We ran harmonic transition-state theory on optB88-vdW//rev-vdW-DF2 on the reaction Ru(EtCp)(dmpd)* → Ru(dmpd)* + (EtCp)* on Ru(0001) precovered with 10.1 H per nm² (1.59 nm² cell, dmpd: 2,4-dimethylpentadienyl) (remark: the same calculation in rev-vdW-DF2 missed its lab check on clean surfaces' barriers; the layer rearranges into a higher form than its reference, and a lower one may exist; the search may have missed a lower arrangement of the layer; any barrier to entering the layer is left out; DFT didn't follow the whole path; the saddle is mainly another motion than the bond's breaking; may be too fast, as any rise to the separated fragments isn't counted) and found that its log10 of the reaction probability per collision from the gas (300 °C, if the layer doesn't block it) is -6.6. We ran harmonic transition-state theory on r2SCAN+rVV10//rev-vdW-DF2 on the surface reaction MoOCl4_ads → MoCl4_ads + O_ads on Mo(110) with 10.7 × 10¹⁴ cm⁻² of preadsorbed H (surface cell area 1.12 nm²) (remark: the same calculation in rev-vdW-DF2 missed its lab check on clean surfaces' barriers; the layer rearranges into a higher form than its reference, and a lower one may exist; no saddle, as the path falls straight to the products; may be too fast, as any rise to the separated fragments isn't counted) and found that its log10 of the reaction probability per collision from the gas (300 °C, if the layer doesn't block it) is 0.0.